{"compound": "tungsten disulfide", "space_group": "P6₃/mmc", "system": "2H, relaxed (pure) shear in the (0001)[1-100] system", "method": "rev-vdW-DF2", "τ_true at shear strain γ = 5.7% [GPa]": 0.58, "τ_true at shear strain γ = 6.1% [GPa]": 0.56, "τ_true at shear strain γ = 6.6% [GPa]": 0.53, "τ_true at shear strain γ = 7% [GPa]": 0.45}
{"compound": "platinum dialuminide", "space_group": "Fm-3m", "system": "fluorite-type, (001)[110] shear at a fixed pressure of 4 GPa, other stresses relaxed, stresses and strains counted from the 4 GPa hydrostatic state", "method": "RPBE", "remark": "past the first instability in r2SCAN", "τ_true at shear strain γ = 10.5% [GPa]": 4.31, "τ_true at shear strain γ = 14% [GPa]": 5.40, "τ_true at shear strain γ = 17.5% [GPa]": 6.02, "τ_true at shear strain γ = 21% [GPa]": 6.41, "τ_true at shear strain γ = 24.5% [GPa]": 6.92, "τ_true at shear strain γ = 28% [GPa]": 7.39}
{"compound": "indium arsenide", "space_group": "F-43m", "system": "under (001)[100] shear, all other stress components relaxed", "method": "r2SCAN meta-GGA", "τ_true at shear strain γ = 21% [GPa]": 7.46, "τ_true at shear strain γ = 24.5% [GPa]": 8.26, "τ_true at shear strain γ = 28% [GPa]": 8.76, "τ_true at shear strain γ = 29.8% [GPa]": 8.88, "τ_true at shear strain γ = 30.6% [GPa]": 8.93}